DFT results

formula & symmetry & method & r2SCAN band gap before spin-orbit correction [eV] \\
\hline
CaCeBr6 & C2/m & r2SCAN & 1.24 \\